Computed values

| compound | symmetry | case | method | remark | result |
|---|---|---|---|---|---|
| Zn4SeS3 | P-43m, cubic | Si-for-S substitution, alloy with an ordered atomic arrangement | hybrid DFT (HSE06) | - | d_min(Si–Zn), q = -1 2.34 Å; Si dopant offset from the lattice site at q = -1 0.02 Å; d_min(Si–Zn), q = -2 2.29 Å; Si dopant offset from the lattice site at q = -2 0.02 Å |
| thermal ALD of tungsten on W(110) with WCl6 as the precursor, followed by NH3 and then H2 | - | doses: 10 Pa for 2 s then 100 Pa for 10 s then 100 Pa for 10 s, with 5 s purges | a mean-field microkinetic model on RPBE//rev-vdW-DF2 (worse than guessing on published processes) | this model missed its lab check; depends on steps whose barriers are unknown; saturation is unsure, as dense layers rebuild the surface | lower limit of the ALD temperature window (scanned from 50 to 400 °C) 300 °C; ALD window upper limit (scan range 50–400 °C) 375 °C |